{"formula": "Cs₃AsCl₆", "sg": "P2₁/c", "xc": "r²SCAN", "r2SCAN-calculated gap in the absence of spin-orbit effects [eV]": 3.79}
{"formula": "SrLaSi₃", "sg": "Cmcm", "xc": "r²SCAN", "La quadrupolar coupling constant CQ (absolute value) [MHz]": 4.86, "highest NQR transition frequency for La [MHz]": 1.01}
{"formula": "Y₃Au₂Si₃", "sg": "Cmcm", "xc": "r²SCAN", "density of states at the Fermi energy including spin-orbit interaction [per eV per atom]": 0.39}
{"formula": "Cs₂ZnCrS₄", "sg": "Fddd", "xc": "r²SCAN+rVV10 shifted to the HSE06 gap", "refractive index na at 589 nm": 2.40, "n (E ∥ b, λ = 589 nm)": 2.22, "refractive index n in the crystallographic c direction at λ = 589 nm": 2.20}
{"formula": "PdPtAgZn", "sg": "P4mm", "xc": "r²SCAN", "reflectance at a wavelength of 450 nm [%]": 55, "reflectance at a wavelength of 550 nm [%]": 55, "reflectance at a wavelength of 633 nm [%]": 60, "reflectance at a wavelength of 650 nm [%]": 61}
{"formula": "RhPdPtSn", "sg": "Pmmm", "xc": "r²SCAN", "reflectance at a wavelength of 450 nm [%]": 57, "reflectance at a wavelength of 550 nm [%]": 60, "reflectance at a wavelength of 633 nm [%]": 62, "reflectance at a wavelength of 650 nm [%]": 62}
{"formula": "Ba(PF₆)₂", "sg": "P1", "xc": "r²SCAN+rVV10", "electron occupation of the 5p subshell per barium atom": 6.0, "barycentre of the filled part of the Ba 5p band referenced to the valence band edge Ev [eV]": -8.73, "electron occupation of the 3p subshell per phosphorus atom": 0.8, "barycentre of the filled part of the P 3p band referenced to the valence band edge Ev [eV]": -5.23, "electron occupation of the 2p subshell per fluorine atom": 5.6, "barycentre of the filled part of the F 2p band referenced to the valence band edge Ev [eV]": -2.18}
{"formula": "Sr₅SiO₄Br₆", "sg": "C2/c", "xc": "r²SCAN", "formation energy [eV per atom]": -2.81}
{"formula": "Sr₄Mg₆F₁₉", "sg": "I23", "xc": "r²SCAN", "V/N [Å^3/atom]": 13.2}
{"formula": "tetragonal perovskite TiSnO₃", "sg": "P4mm", "xc": "r²SCAN", "shortest Ti–O distance [Å]": 1.71, "shortest Sn–O distance [Å]": 2.34}
{"formula": "MnAg₂Au₆", "sg": "C2/m", "xc": "r²SCAN", "slope of ln(magnetic moment) vs. ln(volume)": 0.21, "bulk modulus under hydrostatic loading [GPa]": 135}
{"formula": "C₄H₆FKN₂O₆S", "sg": "P-1", "xc": "r²SCAN+rVV10", "stiffness coefficient c24 [GPa]": 0.7, "stiffness coefficient c25 [GPa]": -1.6, "stiffness coefficient c26 [GPa]": 3.8, "stiffness coefficient c34 [GPa]": 1.2, "stiffness coefficient c35 [GPa]": -2.4, "stiffness coefficient c36 [GPa]": 0.0}